{"formula": "YSF", "sg": "P63/mmc", "xc": "r²SCAN", "reciprocal of the direction-averaged inverse hole effective mass [m₀]": 0.648}
{"formula": "MgO3Zr", "sg": "P4mm", "case": "using the MgTiO3 cell parameters", "xc": "r²SCAN", "remark": "doubtful", "reciprocal of the direction-averaged inverse hole effective mass [m₀]": 1.346}